DFT results

With HSE06 on r2SCAN geometries, we obtain for germanium monotelluride in R3m, No. 160 (polar rhombohedral structure, in biaxial tension in (10-10), equal strains in the plane, free along its normal) (remark: not checked against measurements; a rough estimate, from a coarse k-mesh; in r2SCAN an instability sets in before the peak) an ideal biaxial strength estimated at the r2SCAN peak strain of 3.77 GPa. Calculations on tungsten carbide in P-6m2, No. 187 (isostructural with WC, stretched biaxially to equal strains in the (11-20) plane, thickness free to change) with GGA-PBEsol (remark: not checked against measurements; in r2SCAN an instability sets in before the peak) yield an ideal biaxial tensile strength σid (first peak in true stress) of 69.8 GPa and a biaxial engineering strain ε_peak corresponding to the peak stress of 14 %.